According to r²SCAN, Hf substituting for Ta (HfTa) in ditantalum carbide (space group P-3m1, #164) has a Hf magnetic moment of 0 Bohr magnetons, a V_rel of 2.8 Å3 and a minimum Hf-C distance of 2.25 Å.